(11-20) InHf6N surface (#148), 12.6 Å slab by r2SCAN -> surface energy per unit area 2.10 J/m2
SrSe3 (#113) by r2SCAN -> average volume per atom 26.3 Å^3/atom